Simulation summary

monoclinic ZrO2 (No. 14), manganese-for-zirconium substitution, charge +1, spin 2, about C1 symmetry, nucleus: Zr with 7 O at 2.04 to 2.28 Å, 3.14 Å from the atom with the most spin by r2SCAN on HSE06 geometries (remark: hardly checked against measurements for such a metal; the isotropic part lacks core polarization; in a test radical the isotropic part was over 25% off the all-electron value) -> axial ⁹¹Zr hyperfine coupling b (A∥ = a + 2b) -0.50 MHz